DFT results

formula & space group & system & theory & remark & result \\
\hline
monoclinic BiSb$_{3}$Se$_{2}$Te$_{4}$ & Pm & - & PET-OMAD-S+D3(BJ) (machine-learned potential) & - & V/N 28.5 Å3/atom \\
orthorhombic scandium indium nitride ScInN$_{2}$(0 1 0) & Pmmn & d$_{slab}$ = 6.9 Å & DFT (PBEsol) & - & specific surface energy 1.05 J/m² \\
InGaNAs & P3m1 & - & PET-OMAD-S (machine-learned potential) & without LO-TO splitting & highest-frequency Γ mode without LO–TO splitting 529 1/cm \\
orthorhombic Cs$_{2}$Pb$_{2}$Cl$_{3}$IBr$_{2}$ & Pmm2 & - & DFT (PBEsol) & - & mass density 4.535 g/cm^3; mean nearest-neighbour distance 3.060 Å; cell parameter a 5.576 Å; unit-cell edge length b 6.082 Å; c-axis length 11.59 Å; average nearest-neighbor distance around Br (CN = 2) 3.018 Å \\
cubic Ru & Fm$\bar{3}$m & Zn$_\text{Ru}$ center, 1-in-27 replacement & DFT (PBEsol) & - & near-Fermi-level density of states (DOS, window half-width ≈ 0.4 eV) 0.986 states/eV per atom \\
Sn & - & (110) film, about 10 Å thick, with In for the outermost Sn & MS2 & - & work function Φ 4.15 eV \\
orthorhombic intermetallic WMoPt$_{2}$ & Pmm2 & - & rSCAN & - & formation energy from the elements -0.29 eV/atom \\
orthorhombic niobium platinum silicide NbPt$_{2}$Si$_{3}$ & Pmc2$_{1}$ & Ge$_\text{Si}$ center (next to 1 Nb, 5 Pt and 2 Si), 1-in-12 replacement & DFT (PBEsol) & - & near-Fermi-level density of states (DOS, window half-width ≈ 0.4 eV) 0.309 states/eV per atom \\